## gas-phase dissociation Ru(Me-amd)2(CO) → Ru(Me-amd)(CO) + Me-amd, Me-amd: N,N'-dimethylacetamidinato
r²SCAN-D4//ωB97X-D3(BJ) results
remark: not checked against measurements
bond dissociation energy at 0 K: 3.56 eV

## gas-phase dissociation SiMe2Cl2 → SiMeCl2 + CH3
PBE0-D3(BJ)//ωB97X-D3(BJ) results
remark: not checked against measurements
bond dissociation energy at 0 K: 3.84 eV

## gas-phase dissociation ZrCpBr2 → ZrCpBr + Br
ωB97M-V//ωB97X-D3(BJ) results
remark: not checked against measurements
bond dissociation energy at 0 K: 4.42 eV

## removal of one chlorine atom from an isolated InCl$_{2}$Br molecule to leave InClBr
PBE0-D3(BJ)//ωB97X-D3(BJ) results
remark: not checked against measurements
bond dissociation energy at 0 K: 3.57 eV

## the gas-phase dissociation IrBr(CO)3 → Ir(CO)3 + Br
ωB97M-V//ωB97X-D3(BJ) results
remark: not checked against measurements
bond dissociation energy at 0 K: 3.49 eV

## gas-phase dissociation ZrCp(NH2) → ZrCp + NH2
r²SCAN-D4//ωB97X-D3(BJ) results
remark: not checked against measurements; a ground state's spin is unsure
bond dissociation energy at 0 K: 4.21 eV

## removal of one iodine atom from an isolated FeI(CO)$_{3}$ molecule to leave Fe(CO)$_{3}$
PBE0-D3(BJ)//ωB97X-D3(BJ) results
remark: not checked against measurements; a ground state's spin is unsure
bond dissociation energy at 0 K: 2.50 eV

## gas-phase dissociation Hf(vinyl)4 → Hf(vinyl)3 + C2H3
r²SCAN-D4//ωB97X-D3(BJ) results
remark: not checked against measurements
bond dissociation energy at 0 K: 3.46 eV

## removal of one chlorine atom from an isolated BCl(NH$_{3}$) molecule to leave B(NH$_{3}$)
r²SCAN-D4//ωB97X-D3(BJ) results
remark: not checked against measurements
bond dissociation energy at 0 K: 4.86 eV

## reaction C$_{2}$H$_{5}$Cl(g) → CH$_{2}$Cl(g) + CH$_{3}$(g), parent molecule: chloroethane
CCSD(T)//ωB97X-D3(BJ) results
remark: not checked against measurements
bond dissociation energy at 0 K: 3.76 eV

## gas-phase atomization of MgS to Mg + S
PBE0-D3(BJ)//ωB97X-D3(BJ) results
remark: not checked against measurements
bond dissociation energy at 0 K: 2.09 eV

## gas-phase dissociation Si(NMe2)2(OMe) → Si(NMe2)(OMe) + NMe2
PBE0-D3(BJ)//ωB97X-D3(BJ) results
remark: not checked against measurements
bond dissociation energy at 0 K: 1.91 eV

## gas-phase dissociation Ru(CO)4(SMe2) → Ru(CO)3(SMe2) + CO
ωB97M-V//ωB97X-D3(BJ) results
remark: not checked against measurements
bond dissociation energy at 0 K: 1.16 eV

## the gas-phase dissociation NEt3 → NEt2 + C2H5, parent molecule: triethylamine
ωB97M-V//ωB97X-D3(BJ) results
remark: not checked against measurements
bond dissociation energy at 0 K: 3.13 eV

## removal of one chlorine atom from an isolated SiCl$_{2}$(OH)$_{2}$ molecule to leave SiCl(OH)$_{2}$
B2GP-PLYP-D3(BJ)//ωB97X-D3(BJ) results
remark: not checked against measurements
bond dissociation energy at 0 K: 4.85 eV

## the gas-phase dissociation GeMe3(SiH3) → GeMe3 + SiH3
B2GP-PLYP-D3(BJ)//ωB97X-D3(BJ) results
remark: not checked against measurements
bond dissociation energy at 0 K: 3.16 eV

## removal of one iodine atom from an isolated SiH$_{2}$I$_{2}$ molecule to leave SiH$_{2}$I
r²SCAN-D4//ωB97X-D3(BJ) results
remark: not checked against measurements
bond dissociation energy at 0 K: 2.96 eV

## gas-phase dissociation Si(nPr)Cl3 → SiCl3 + nPr
CCSD(T)//ωB97X-D3(BJ) results
remark: not checked against measurements
bond dissociation energy at 0 K: 3.94 eV

## removal of one chlorine atom from an isolated Si(GeH$_{3}$)Cl$_{3}$ molecule to leave Si(GeH$_{3}$)Cl$_{2}$
B2GP-PLYP-D3(BJ)//ωB97X-D3(BJ) results
remark: not checked against measurements
bond dissociation energy at 0 K: 4.53 eV

## removal of one fluorine atom from an isolated PO$_{2}$F molecule to leave PO$_{2}$
r²SCAN-D4//ωB97X-D3(BJ) results
remark: not checked against measurements
bond dissociation energy at 0 K: 5.03 eV

## gas-phase dissociation CrMe2 → CrMe + CH3
PBE0-D3(BJ)//ωB97X-D3(BJ) results
remark: not checked against measurements
bond dissociation energy at 0 K: 1.94 eV

## the gas-phase dissociation In(OMe) → In + OCH3
B2GP-PLYP-D3(BJ)//ωB97X-D3(BJ) results
remark: not checked against measurements
bond dissociation energy at 0 K: 3.48 eV

## removal of one hydrogen atom from an isolated BH(NH$_{2}$)$_{2}$ molecule to leave B(NH$_{2}$)$_{2}$
PBE0-D3(BJ)//ωB97X-D3(BJ) results
remark: not checked against measurements
bond dissociation energy at 0 K: 4.37 eV

## the gas-phase dissociation B(allyl)Cl2 → B(allyl)Cl + Cl
r²SCAN-D4//ωB97X-D3(BJ) results
remark: not checked against measurements
bond dissociation energy at 0 K: 4.32 eV

## removal of one chlorine atom from an isolated CCl$_{2}$ molecule to leave CCl
CCSD(T)//ωB97X-D3(BJ) results
remark: not checked against measurements
bond dissociation energy at 0 K: 3.26 eV

## gas-phase dissociation GeH2(NMe3) → GeH(NMe3) + H
CCSD(T)//ωB97X-D3(BJ) results
remark: not checked against measurements
bond dissociation energy at 0 K: 3.05 eV

## removal of one chlorine atom from an isolated SbO$_{2}$Cl molecule to leave SbO$_{2}$
r²SCAN-D4//ωB97X-D3(BJ) results
remark: not checked against measurements
bond dissociation energy at 0 K: 2.56 eV

## the gas-phase dissociation WHF3 → WHF2 + F
ωB97M-V//ωB97X-D3(BJ) results
remark: not checked against measurements; a ground state's spin is unsure
bond dissociation energy at 0 K: 5.60 eV

## the gas-phase dissociation Y(SH)2 → Y(SH) + SH
r²SCAN-D4//ωB97X-D3(BJ) results
remark: not checked against measurements
bond dissociation energy at 0 K: 3.95 eV

## gas-phase dissociation Mo(NtBu)2Cl → Mo(NtBu)Cl + NtBu
r²SCAN-D4//ωB97X-D3(BJ) results
remark: not checked against measurements
bond dissociation energy at 0 K: 4.41 eV

## removal of one fluorine atom from an isolated CF$_{3}$CF$_{2}$CH$_{3}$ molecule to leave CH$_{3}$CF$_{2}$CF$_{2}$, parent molecule: 1,1,1,2,2-pentafluoropropane
r²SCAN-D4//ωB97X-D3(BJ) results
remark: not checked against measurements
bond dissociation energy at 0 K: 5.24 eV

## removal of one bromine atom from an isolated RhClBr molecule to leave RhCl
ωB97M-V//ωB97X-D3(BJ) results
remark: not checked against measurements
bond dissociation energy at 0 K: 2.45 eV